Computed values

the gas-phase reaction HfF(OMe)3 → Hf(OMe)3 + F | a collision-limit estimate on ωB97M-V//PBE0-D3(BJ) (remark: not checked against measurements) | log10 of an upper bound on the high-pressure rate constant in s⁻¹ at 200 °C -55.3 | log10 of an upper bound on the high-pressure rate constant in s⁻¹ at 300 °C -42.5 | log10 of an upper bound on the high-pressure rate constant in s⁻¹ at 400 °C -33.5
isolated Pd adatom on the bare AlN(10$\bar{1}$0) surface | r2SCAN+rVV10 (remark: this method missed its lab check on barriers; a lower route may have been missed) | hopping diffusion barrier E$_{hop}$ along the lowest-barrier direction 0.486 eV | surface migration energy by the hopping mechanism, second easiest direction 0.813 eV
amorphous In-Ga-Zn oxide (In:Ga:Zn = 2:3:1), In atom (neighbours O at 2.08, 2.10, 2.10, 2.20, 2.25 and 2.26 Å; nearest metal Ga at 2.99 Å; 6.74 Å from the defect) at an O vacancy holding one H (charge 0; as H on metal; the missing O was bonded to 1 In, 2 Ga and 1 Zn; nearest metals Ga at 1.8 Å, Ga at 2.2 Å, In at 2.4 Å, Zn at 2.9 Å and Ga at 3.6 Å) | r²SCAN (remark: not checked against measurements; a learned potential made the glass; it may ionize in a larger cell; this method's Ga and In couplings were 30 to 70% too small in two measured radicals; the isotropic part lacks core polarization; this form is never the stable one in HSE06) | isotropic part of the ¹¹⁵In hyperfine tensor 173 MHz | ¹¹⁵In A-tensor principal value (smallest by absolute value) 171 MHz | second-strongest principal hyperfine coupling to the indium-115 nucleus 171 MHz | strongest principal hyperfine coupling to the indium-115 nucleus 176 MHz
amorphous In-Ga oxide (In:Ga = 3:1), In atom (with a share of the trapped electrons; neighbours O at 2.14, 2.22, 2.24, 2.24 and 2.26 Å; nearest metal Ga at 3.15 Å; 1.98 Å from the defect) at an O vacancy (charge 0; the missing O was bonded to 3 In and 1 Ga; nearest metals Ga at 1.6 Å, In at 2.0 Å, In at 2.3 Å, In at 2.7 Å and Ga at 3.4 Å) | LAK ΔSCF on r2SCAN geometries (remark: not checked against measurements; a learned potential made the glass; it may ionize in a larger cell) | core-electron binding energy shift ΔCEBE of In 3d from the In mean in the defect-free film -0.27 eV
Br/Ge(100) at a coverage of 3.1 nm⁻² (substrate initially bare with p(2×2) buckled dimers), recoil ejection of Br from the surface, outermost Br atom with 1 Br-Ge bond to the surface, recoil along the outward surface normal, 1.28 nm² cell, 0 K | r²SCAN (remark: this method missed its lab check on differences between elements' cohesive energies) | energy required to fully detach neutral Br without re-optimisation of any atomic positions 3.22 eV
reaction Ni(dmap)2(g) + 3 Al(CH3)3(g) → NiAl(s) + 2 Al(dmap)(CH3)2(g) + 5 CH3(g), dmap: 1-dimethylamino-2-propoxide | optB88-vdW//rev-vdW-DF2 (remark: this method missed its lab check, putting depositions too far uphill) | reaction energy without zero-point or thermal corrections 3.54 eV | free energy of reaction, ΔG$_r$, at 200 °C and a partial pressure of 1 bar for each gas 1.37 eV | free energy of reaction, ΔG$_r$, at 300 °C and a partial pressure of 1 bar for each gas 1.00 eV | free energy of reaction, ΔG$_r$, at 400 °C and a partial pressure of 1 bar for each gas 0.63 eV
intermediate 2 of the aqueous Si(GeH$_3$)(OH)$_2$-GeH$_3$ + HF reaction (Si-Ge bond breaking, cluster model of SiGe), 4 further explicit waters, etchant at 1 mol/L, associative path; at this point: with the bond broken and a new group on the center | ωB97M-V/SMD//B3LYP-D4 | intrinsic atomic orbital (IAO) charge on the Si center 1.59 e | net atomic charge of the leaving Ge from IAO population analysis -0.34 e | WBI of the newly formed Si–F bond 0.61
clean monoclinic HfO$_2$(001) surface, surface Hf atom (bonded to 4 O, and to O of the adsorbate; 0.8 Å below the adsorbate-free surface's top heavy atom) beside intact adsorbed HCOOH, θ = 0.95 nm⁻² | PBEsol ΔSCF on r2SCAN+rVV10 geometries (remark: its lab check passed, but had no case like this; the surface is metastable, as it has a lower form; at best metastable, as a reacted form is lower; a bond of the surface opens; less sure for a transition metal in a compound) | Hf 4f7/2 chemical shift referenced to the substrate's own Hf 4f7/2 line -0.11 eV